DFT results

At the r2SCAN+rVV10 level, a Ru (0001) coating on WC-terminated W$_{2}$C (110) (remark: this method failed its lab check) shows a separation work of 4.92 J/m^2, a W$_{adh}$ (upper limit 2 × metal surface energy) of 4.92 J/m^2 and a Young contact angle θ$_{Y}$ of 59 deg.

At the r2SCAN+rVV10 level, monoclinic NbSe$_{3}$ (10$\bar{1}$)/trigonal Sm$_{2}$O$_{2}$S (0001) (remark: this method failed a lab check: work of separation) shows an ideal work of separation (W$_{sep}$) of 0.35 J/m^2.

According to r2SCAN with dielectric-dependent hybrid r2SCAN band edges, a-Hf$_{2}$La$_{2}$O$_{7}$ in contact with Ge (001) (remark: a learned potential made the glass; this method failed its lab check) has a hole barrier height of 2.63 eV and an E$_{c}$(insulator) − E$_{v}$(semiconductor) of 3.35 eV.

At the r2SCAN+rVV10 with HSE06 band edges level, a cubic LaZn (110)/tetragonal Si$_{3}$Ge (112) [diamond structure (110)] Schottky contact (remark: this method failed a lab check: a barrier's change between two metals on one substrate) shows a φ$_{Bn}$ of 0.33 eV and a φ$_{Bp}$ of 0.50 eV.

According to r2SCAN+rVV10, P21 HfZrO4(102) on P63/mmc Ti(0001), which rearranged (remark: this method missed its lab check) has an out-of-plane static dielectric constant of the film of 21.4.

At the r2SCAN+rVV10 level, cubic ScAl$_{3}$ (110)/orthorhombic AlInN$_{2}$ (100) [wurtzite (11-20)] shows a smallest cross-interface atomic separation of 1.81 Å and a potential step due to the interface dipole of 0.38 eV.

At the r2SCAN+rVV10 level, MAX-phase Zr$_{2}$InN (0001)/orthorhombic MgB$_{7}$ (001) (remark: this method failed a lab check: work of separation) shows an ideal work of separation (W$_{sep}$) of 3.52 J/m^2.

According to r2SCAN+rVV10 with HSE06 band edges, an Ag (111) coating on zinc blende-structured SiC (110) has a φ$_{Bn}$ of 0.65 eV. As measured, Ag on SiC (6H) has a Schottky barrier for electrons of 1.45 eV (n-type, cleaved in vacuum, C-V).

At the r2SCAN level, a film of TiSi$_{2}$ on BP (110) shows a specific interfacial energy of 1.55 J/m^2.

At the r2SCAN+rVV10 level, C2/m Gd3BiO3(100) on F-43m ThNiSn(110) shows an ideal work of separation (W$_{sep}$) of 1.38 J/m^2, a smallest cross-interface atomic separation of 2.23 Å and a potential step due to the interface dipole of -0.50 eV.

At the r2SCAN+rVV10 level, tetragonal Ti$_{5}$Se$_{4}$ (110)/cubic CdS (110) (remark: this method failed a lab check: work of separation) shows an ideal work of separation (W$_{sep}$) of 0.57 J/m^2.

At the HSE06 level, P in place of Ge at the interface of PtGe2(100) on Ge(001) (1.55×10¹⁴ per cm²) (remark: the contact is strongly strained; the reference site may not be converged; a lone dopant may differ; an idealized interface; the same calculation in r2SCAN failed its lab check) shows an E(impurity at interface) − E(impurity in bulk Ge) of -1.17 eV, an energy to transfer the dopant from the PtGe$_{2}$ interior to the interface of -0.24 eV and a partition energy ΔE$_{part}$ (PtGe$_{2}$ − Ge) of -0.94 eV.

According to r2SCAN+rVV10, orthorhombic VB (010)/hexagonal TiSe (10$\bar{1}$0) has an ideal work of separation (W$_{sep}$) of 3.22 J/m^2, a smallest cross-interface atomic separation of 2.36 Å and a work function of the film minus that of the substrate of -0.14 eV.

According to r2SCAN+rVV10, an Al (111) coating on HfSi (210) has a separation work of 2.20 J/m^2, a W$_{adh}$ (upper limit 2 × metal surface energy) of 2.06 J/m^2, a Young contact angle θ$_{Y}$ of 0 deg and a metal–substrate distance of 2.04 Å.

At the r2SCAN+rVV10 level, an Ag (001) coating on CaF$_{2}$ (110) (remark: this method failed a lab check: a work of adhesion's change between two substrates) shows a separation work of 0.49 J/m^2, a W$_{adh}$ (upper limit 2 × metal surface energy) of 0.49 J/m^2 and a Young contact angle θ$_{Y}$ of 129 deg.

At the r2SCAN+rVV10 with HSE06 band edges level, tetragonal SnO (001) grown on cubic MgS (100) shows a valence band discontinuity ΔE$_{v}$ (positive if higher in the film) of 1.16 eV and a conduction band discontinuity ΔE$_{c}$ (positive if higher in the film) of -2.43 eV.